Simulation summary

When SiO2 (P43212) is measured, the formation enthalpy is -909.5 kJ/mol (α-cristobalite, 298 K). When alpha-cristobalite SiO2 (P43212) is calculated with r²SCAN, the E_form is -3.0 eV atom⁻¹.